Simulation summary

Q: What does BEEF-vdW on rev-vdW-DF2 geometries give for an ordered monolayer of the silanetriol C8H20O3Si (O-H* + R-Si(OH)3 → O-Si(OH)2R* + H2O, R = octyl) on OH-covered (0001) face of α-Al2O3 bearing 15.3 bridging OH groups per square nanometre (5.11 molecules per nm², 1 per cell) (remark: not checked against measurements; the silanes aren't cross-linked)?
A: The SAM formation energy per molecule vs the unfunctionalized surface and gas-phase precursor (negative if exothermic) is 0.02 eV.

Q: What does optB88-vdW on rev-vdW-DF2 geometries give for an ordered monolayer of the phosphonic acid C11H23O3P (R-PO(OH)2 → RPO3H* + H*, R = undec-10-enyl, H* on a surface anion) on pristine (-111) facet of monoclinic-phase HfO2 (4.58 molecules per nm², 2 per cell) (remark: not checked against measurements; a proton has passed between the heads, so the equation gives their average form)?
A: The SAM formation energy per molecule vs the unfunctionalized surface and gas-phase precursor (negative if exothermic) is -3.77 eV.